Computed values

Q: What does transition-state theory on optB88-vdW//r2SCAN+rVV10 give for tricarbonyl(cycloheptatriene)molybdenum adsorbed on a full inhibitor layer of acetylacetone (enol) (bound by Hacac → C5H7O2* + ½ H2; 3.3 per nm²), less one molecule per cell, on clean Mo(110) (1.54 nm² cell, gas at 10 Pa) (remark: not checked against measurements; with estimated vibrations)?
A: The log10 of the equilibrium fractional coverage by the intact molecule at 250 °C, ignoring reactions is -3.7.

Task: estimate the ωB97M-V/SMD//B3LYP-D4 result for the 3rd TS for Si-O cleavage with HF2⁻(aq) as the etching species and the Si(OSiH3)(OH)2-OSiH3 cluster standing in for SiO2 (3 further explicit waters, etchant at 1 mol/L, associative path; at this point: Si-O breaks).
Answer: Si–O(leaving group) Wiberg bond index 0.23, IAO charge on the central Si atom 1.93 e and IAO-derived partial atomic charge on the O being displaced -0.88 e

Task: estimate the HSE06 ΔSCF on r2SCAN+rVV10 geometries result for a C atom (in C6H18HfN3; bonded to 3 H and N; one of 6 alike) of the adsorbed product of the step Hf(NMe2)4 → Hf(NMe2)3* + NMe2* on TiO2(101) (anatase, clean surface) (coverage 0.86 per nm²) (remark: not checked against measurements; the product may have lower forms).
Answer: C 1s binding energy shift relative to C bonded to 3 H and one N in gas-phase TDMAH -0.24 eV

Q: What does RPBE on r2SCAN geometries give for Fe migration by the vacancy mechanism in Ir [Fm-3m] (on Ir's site, paired with a vacancy of Ir)?
A: The magnetic moment of Fe in the lowest-energy state is 2.61 μ_B.

Q: What does HSE06-D3(BJ)//r2SCAN+rVV10 give for the reaction [C5H7O2]* + HfCl4 → Cl* + [C5H7O2]HfCl3* at a full inhibitor layer of acetylacetone (enol) (bound by Hacac + OH* → C5H7O2* + H2O; 3.1 per nm²), less one molecule per cell, on amorphous Ta2O5 with 4.7 OH/nm² (1.27 nm² cell) (remark: not checked against measurements; a higher saddle may lie on the way; from a constrained structure, not a true saddle; one patch of a glass that a learned potential made; the slab has a lower form)?
A: The apparent activation energy relative to the separated reactants is -1.05 eV and the activation barrier relative to the adsorbed state is 1.68 eV.

Q: What does r2SCAN+rVV10 give for zinc and tantalum co-doped GaN, hexagonal BN-like polymorph with planarity enforced, 16.7% and 8.33% of cation sites respectively (stress-free, one quasi-random Ga36Zn8Ta4N48 cell) (remark: the same calculation in HSE06 missed its lab check)?
A: The calculated electronic band gap (counting any defect levels) is 1.64 eV.

Task: estimate the r2SCAN on r2SCAN+rVV10 geometries result for a surface Si atom (bonded to O and 2 Si, and to O of the adsorbate; 1.4 Å below the adsorbate-free surface's top heavy atom) beside reacted MeCHO (inserted into a surface Si-Si bond) on OH/H-terminated Si(100)-(2×1) (one of each per dimer, all OH on the same side of the dimer row) (coverage 0.85 per nm²) (remark: other products may be lower).
Answer: initial-state Bader charge of Si (no core hole) 1.61 e and Bader atomic charge q(Si) in the core-hole final state, hole charge counted 0.88 e

Task: estimate the RPBE//rev-vdW-DF2 result for the dissociation of adsorbed cyclo[CH(SiI)CHCHCHCH] into adsorbed Cp and SiI on Si-terminated IrSi(011) (lattice parameters b < a < c) (remark: no saddle, as the path falls straight to the products; further bonds break past the saddle).
Answer: ΔE_max of the proposed path vs. adsorbed reactant 0.17 eV

Q: What does PBEsol on HSE06 geometries give for the model's 18 O atoms bonded to four Hf in the amorphous HfO2 in a stack of amorphous SiO2 capped with amorphous HfO2 (remark: atoms' shifts narrowly missed their lab check; one small model of the interface)?
A: The average O 1s binding-energy shift in the initial-state approximation, referenced to the mean of the oxygen atoms inside the amorphous HfO2 is 0.22 eV, the lowest initial-state contribution to the oxygen 1s chemical shift from the mean peak position inside the amorphous HfO2 is -0.26 eV and the maximum initial-state O 1s core-level shift relative to the mean line inside the amorphous HfO2 is 0.59 eV.

Q: What does DFT-HSE06 give for the W_Si defect in 3C-SiC (in its lowest form at each charge) (remark: not checked against measurements)?
A: The lowest diagonal component of the elastic dipole tensor in its principal axes, for charge state +1 and a Fermi level at the valence band edge (positive if it swells the crystal) is 8.2 eV, the intermediate principal value of the elastic dipole tensor (positive = expansive) for charge state +1, Fermi level at the VBM is 8.2 eV and the P1 in the +1 charge state for EF = Ev (elastic dipole principal values ordered P1 ≥ P2 ≥ P3, positive for dilatation of the crystal) is 11.8 eV.

Q: What does PBEsol on r2SCAN geometries give for interstitial Mo in amorphous Si2N2O (mean over cells' lowest sites) (remark: not checked against measurements; a learned potential made the glass; the guest binds to a flaw of the glass in some cells; this method may prefer other sites)?
A: The trap level Et − Ev (+/2+) is 0.43 eV and the trap level Et − Ev (0/+) is 1.29 eV.

Q: What does DFT (LDA) give for a monoclinic (P21/c) HfO2 supercell with 6.25 Y atoms per 100 cation sites and 1.56 compensating vacancies per 100 O sites, with the dopants filling consecutive cation planes stacked along [001] of the polar phase (stress-free, Hf30Y2O63 cell) (remark: not checked against measurements)?
A: The direction-averaged optical permittivity is 4.90.

Task: estimate the HSE06 on r2SCAN geometries result for a Zn atom (bonded to 4 O; 3.61 Å from the defect) at an O vacancy (charge 0; the missing O was bonded to 2 Ga and 1 Zn; nearest metals Ga at 1.4 Å, Zn at 1.4 Å, Ga at 2.1 Å, Zn at 3.5 Å and Zn at 3.6 Å) in InGaZnO4 quenched into the amorphous state at 3 K ps⁻¹ (remark: such values missed their lab check; a learned potential made the glass).
Answer: ⁶⁷Zn quadrupole coupling constant (C_Q) 27.2 MHz

Task: estimate the rev-vdW-DF2 result for CHC adsorbed on Hf/N-terminated HfN(100) (remark: the program warned about an electronic state).
Answer: Bader charge on the adsorbate (net) -1.06 e, ΔΦ upon adsorption (1 adsorbate per 1.03 nm²) 0.43 eV and ω_max of the adsorbate (harmonic) 3107 cm⁻¹

Q: What does rev-vdW-DF2 give for breakdown of Ir(C2H4)F5 already adsorbed on Al/Ir-terminated IrAl(110) into IrF5* and C2H4* (remark: this method puts whole depositions too far uphill)?
A: The ΔE_rxn (species adsorbed separately) is -1.17 eV.

Task: estimate the r2SCAN+rVV10 result for SiMe3(NEt2) adsorbed on hydroxylated α-Al2O3(0001), with 15.3 bridging OH per nm² (coverage 0.73 per nm², intact).
Answer: shortest H-bond distance r(H···N), surface O-H donor 2.12 Å, largest change in Si-N bond length on adsorption 0.032 Å and largest change in C-N bond length on adsorption 0.018 Å

Q: What does r2SCAN+rVV10 give for GaMe3 adsorbed on amorphous SiO2 with 4.1 OH per nm² (coverage 0.69 per nm², intact) (remark: one small patch, and a learned potential made the glass; the surface is metastable, as it has a lower form)?
A: The d_min(Ga_ads-O_surf) is 2.28 Å and the largest change in Ga-C bond length on adsorption is 0.019 Å.

Task: estimate the DFT-HSE06 result for Hf2Al3 [Fdd2] (r2SCAN structure, axes c < a < b).
Answer: Fermi velocity averaged over the Fermi surface 5.30 ×10⁵ m/s

Q: What does ωB97X-D3(BJ) give for gaseous WO2I2 (name: diiododioxotungsten)?
A: The vibrational zero-point energy is 0.221 eV, the lowest harmonic vibrational frequency is 60 cm⁻¹ and the maximum harmonic vibrational wavenumber is 1086 cm⁻¹.

Task: estimate the HSE06 on r2SCAN geometries result for an O atom (bonded to 1 Ga and 3 Zn at 1.87 to 2.12 Å) in amorphous oxide with a metal composition of In:Ga:Zn = 1:3:2 (defect-free, quenched sample 4) (remark: such values missed their lab check; a learned potential made the glass).
Answer: oxygen-17 quadrupolar coupling C_Q 1.87 MHz

Task: estimate the r2SCAN + SOC result for LuPtAl [Pnma] (r2SCAN structure, axes b < a < c).
Answer: G/A (ballistic) across (001) 0.249 ×10¹⁵ S/m², G/A (ballistic) across (100) 0.382 ×10¹⁵ S/m², G/A (ballistic) across (010) 0.419 ×10¹⁵ S/m², G/A (ballistic) across (110) 0.417 ×10¹⁵ S/m², G/A (ballistic) across (101) 0.356 ×10¹⁵ S/m² and G/A (ballistic) across (011) 0.386 ×10¹⁵ S/m²

Task: estimate the DFT-r2SCAN result for the Ru_Ta defect in Ta [Im-3m].
Answer: Ω_rel (supercell size: 216 sites) -5.8 Å^3, separation between the defect atom and its nearest Ta neighbour 2.80 Å and QTAIM charge of the Ru defect atom -1.45 e

Q: What does a collision-limit estimate on CCSD(T)//PBE0-D3(BJ) give for the gas-phase reaction InBr3(C2H4) → InBr3 + C2H4 (remark: not checked against measurements)?
A: The log10 k∞ (s⁻¹), upper bound, 200 °C is 11.5, the log10 k∞ (s⁻¹), upper bound, 300 °C is 12.4 and the log10 k∞ (s⁻¹), upper bound, 400 °C is 13.1.

Q: What does r2SCAN+rVV10 give for H2O adsorbed on fluorinated wurtzite ZnO(0001), with 5.6 bridging F per nm² (coverage 0.92 per nm², intact) (remark: the slab has an unscreened polarization field; a bond of the surface opens)?
A: The d_min(O_ads-Zn_surf) is 2.03 Å, the closest H···F hydrogen-bonding contact, adsorbate O-H as donor is 1.71 Å and the largest change in O-H bond length on adsorption is 0.022 Å.

Task: estimate the r2SCAN+rVV10 on rescaled rev-vdW-DF2 geometries result for Co/Si-terminated CoSi(100) with one Si atom in the outermost plane replaced by W (remark: the same calculation in rev-vdW-DF2 missed its lab check on pure metals; the slab may have a lower magnetic state; the clean slab may be magnetic).
Answer: E_sub (W replacing Si, solid W and Si as references) 2.45 eV

Q: What does rev-vdW-DF2 give for CH2C adsorbed on Si-terminated PtSi(011) (axes b < a < c) (remark: the surface itself rearranges)?
A: The d_min(C–Si), adsorbate C to surface Si is 1.91 Å, the d(C–C) in the adsorbate is 1.34 Å and the adsorbate C–H bond length is 1.09 Å.

Task: estimate the PBEsol + non-self-consistent spin-orbit coupling on rescaled r2SCAN geometries result for a free-standing 1.71 nm thick (0001) film of Ru [P63/mmc] (8 atomic layers, 300 K, current along [1-100]) (remark: not checked against measurements).
Answer: ballistic Landauer conductance per unit width at μ − EF = -0.2 eV 34.4 G₀/nm, ballistic Landauer conductance per unit width at μ − EF = -0.1 eV 33.6 G₀/nm, ballistic Landauer conductance per unit width at μ − EF = +0.1 eV 33.3 G₀/nm and ballistic Landauer conductance per unit width at μ − EF = +0.2 eV 34.0 G₀/nm

Task: estimate the transition-state theory on optB88-vdW//r2SCAN+rVV10 (no better than guessing on published processes) result for the initial uptake of bis(2,4-dimethylpentadienyl)ruthenium with no inhibitor on model W native-oxide surface (amorphous WO3, 4.1 OH sites/nm²) with respect to amorphous SiO2 (4.1 OH sites/nm²) (precursor at 10 Pa) (remark: r2SCAN+rVV10 missed its lab check on sticking probabilities; first steps on ideal surfaces, not a film's selectivity; one patch of a glass that a learned potential made; the slab has a lower form; this approach missed its lab check on selectivity; uptake on SiO2 is rough).
Answer: lg of the uptake rate on surface-oxidised W relative to that on SiO2, at 250 °C 4.6 and lg of the uptake rate on surface-oxidised W relative to that on SiO2, at 350 °C 4.3

Q: What does ωB97M-V/SMD//B3LYP-D4 give for the aqueous cleavage of the Si-N bond of Si(OH)2-NH in the ring Si(OH)2NH(SiH2NH)2 (a cluster model of silicon nitride) by HF with H3O⁺ (3 further explicit waters, etchant at 1 mol/L, its parts already together, associative path) (remark: this method missed its lab check)?
A: The free energy of the pre-reaction complex with respect to the isolated reactants at 25 °C is 4.6 kJ/mol, the Gibbs energy of activation Δ‡G for TS1 measured from the isolated reactants (formation of the Si-F bond, 25 °C) is 21.1 kJ/mol, the Gibbs free energy of the first intermediate (adduct) relative to the separated reactants at 25 °C is -21.4 kJ/mol, the ΔG‡(TS2, H transfer) measured from the separated reactants at 25 °C is -16.5 kJ/mol, the Gibbs free energy of the second intermediate (adduct) relative to the separated reactants at 25 °C is -33.7 kJ/mol and the relative Gibbs energy of the post-reaction complex (25 °C, separated reactants as zero) is -86.7 kJ/mol.

Q: What does ωB97M-V/SMD//B3LYP-D4 give for the third transition state in the aqueous cleavage of the Si-O bond of Si(OH)2F-OSiH3 (a cluster model of SiO2) by water (helped by F⁻) (3 further explicit waters, etchant at 1 mol/L, associative path; at this point: Si-O breaks and H transfer)?
A: The Si–O(leaving group) Wiberg bond index is 0.39, the IAO charge on the central Si atom is 1.91 e and the IAO-derived partial atomic charge on the O being displaced is -0.92 e.

Q: What does r2SCAN+rVV10//rev-vdW-DF2 give for an overlayer of OH on Si-terminated NbSi2(10-12) (1.53 nm² cell) (remark: not checked against measurements; lies above a mixture of thinner and denser layers in rev-vdW-DF2)?
A: The average formation energy per adsorbate at a coverage of 5.9 nm⁻², relative to gas-phase H2O and H2 is -1.20 eV.

Task: estimate the PBE0-D3(BJ) result for the gas-phase reaction Y(iPr-fmd)3 + HF → YF(iPr-fmd)2 + HiPr-fmd (iPr-fmd: N,N'-diisopropylformamidinato) (remark: not checked against measurements).
Answer: reaction enthalpy ΔHr at T = 298 K -22.4 kJ/mol and reaction entropy at 298 K and 1 bar 90 J/(mol K)